DFT results

SnRuMnCr (F$\bar{4}$3m, cubic); r2SCAN; ħω_p 4.00 eV; √⟨v_F²⟩ 4.96 ×10⁵ m/s; ρ$_{0λ}$ product 15.9 ×10⁻¹⁶ Ω m²; transport spin polarization 77 %